Computed values

Calculations on monoclinic Ta3NbC2Se4 (No. 8) with HSE06+D3(BJ) yield a volume of 16.2 Å³/atom.

Calculations on SrSnF6 (P312) with GGA-PBEsol yield a volume of 17.3 Å³/atom.

With GGA-PBEsol, we obtain for orthorhombic intermetallic CoRh (No. 38) a bulk modulus of 241 GPa.

Calculations on rhombohedral V2CGa (No. 166) with SevenNet-0 (machine-learned potential) yield a volume of 12.1 Å³/atom.

Calculations on Ba2IrNiO6 (Fm-3m) (+3% biaxial strain in the (001) plane) with HSE06 (remark: doubtful: two programs disagree under PBEsol) yield a net moment of 0.50 μB/atom.

With HSE06, we obtain for Sr2SeTe (R3m) a calculated smallest direct gap of 3.058 eV.

Calculations on orthorhombic K3Na6AsP2 (No. 71) with PET-OMat-S (machine-learned potential) yield a volume of 24.6 Å³/atom.

With GGA-PBEsol, we obtain for monoclinic rubidium lanthanum yttrium telluride Rb2LaYTe4 (No. 10) an energy of formation of -1.42 eV/atom.